crystal, system, method, remark, highest harmonic vibrational frequency of H [cm-1], net charge on H by Bader partitioning [e]
one H trapped in an O vacancy in amorphous InGaZnO4, "+1 charge state, H coordinated to two Zn (1.70, 1.99 Å) and one In (2.07 Å), nearest O 2.62 Å from H", r²SCAN, a learned potential made the glass; this method's wavenumbers just missed their lab check, 1291, -0.46
an O vacancy holding one H in amorphous In-Ga oxide (In:Ga = 2:1), "charge +1, with H bonded to In at 1.89 Å, In at 2.12 Å, In at 2.44 Å, and 2.75 Å from the nearest O", r²SCAN, a learned potential made the glass; this method's wavenumbers just missed their lab check, 1354, -0.50
H interstitial in 3:2:1 (In:Ga:Zn) amorphous In-Ga-Zn oxide, "defect charge -1, H bridging Zn and In at 1.77 and 1.85 Å respectively, H to nearest O 2.52 Å", r²SCAN, a learned potential made the glass; this method's wavenumbers just missed their lab check, 1509, -0.43
one H trapped in an O vacancy in amorphous Ga2O3, "q = -1, H–Ga = 1.57 Å, nearest O at 2.60 Å from H", r²SCAN, a learned potential made the glass; this method's wavenumbers just missed their lab check, 1849, -0.46